crystal	space group	functional	B0 [GPa]
Pd5Au	P4/mmm, #123	HSE06	170
Ge3Si3C4	Imm2, #44	PET-OMat-S (machine-learned potential)	143
La4SbP2Se	P2/m, #10	r²SCAN	69
Ga5AsSb4	I-4, #82	SevenNet-0+D3(BJ) (machine-learned potential)	50
RuAl2	Pnma, #62	HSE06	180
RbAsBr4	C2	SevenNet-l3i5 (machine-learned potential)	5
WIr8	I4/mmm	PET-OMat-S (machine-learned potential)	326
Ti2InGe	P4/mmm, #123	GGA-PBEsol	118
Cd4SSe3	P3m1, #156	PET-OMat-S (machine-learned potential)	47
LiAg2TaSe4	I-4, #82	PET-MAD-S 1.6 (machine-learned potential)	38
Ga5AlN2As4	Cm	PET-OMAD-S (machine-learned potential)	83
Ba2CaWO6	Fm-3m, #225	MACE-MPA-0 (machine-learned potential)	108